| formula | space group | system | method | remark | harmonic mean of the directional hole effective masses [mₑ] |
|---|---|---|---|---|---|
| Mg₂ZrSiO₆ | R3 | on the lattice of Mg2TiSiO6 | DFT-r2SCAN | doubtful | 2.416 |
| ordered W₀.₅Mo₀.₅Te₂ | P-6m2 | - | WC | doubtful | 0.536 |